| Crystal | Case | Theory | Remark | E_vac − E_CBM [eV] |
|---|---|---|---|---|
| MnBr2 | sheet, on the lattice of FeBr2 | PBEsol | - | 4.55 |
| GaInSSe | ultrathin sheet, strained +1% along both in-plane axes | PBE0@PBE | doubtful | 3.84 |
| HgGeSe2 | ultrathin sheet | LDA | doubtful | 5.59 |
| InSbSeTe2 | ultrathin sheet, at the lattice parameters of BiSbSeTe2 | HSE06 | doubtful | 4.80 |
| bismuth(III) selenide (Bi2Se3) | ultrathin sheet | PBEsol | - | 5.11 |
| VReS4 | sheet, +4.5% uniaxial strain along a shortest lattice vector, other dimensions held | PBE | - | 4.87 |
| lead(II) bromide (PbBr2) | ultrathin sheet, strained +1.2% along both in-plane axes | BLYP | - | 4.01 |
| molybdenum(VI) oxide (MoO3) | ultrathin sheet | PBE | - | 6.57 |